Calculated properties

DFT (r2SCAN) run on (010)-oriented monoclinic Ag2CdSiSe3S surface (Cm) finished: surface energy γ = 0.4 J/m²
hybrid DFT (HSE06) run on tetragonal MgGeAs2 (I-42d) finished: calculated E_gap = 1.5 eV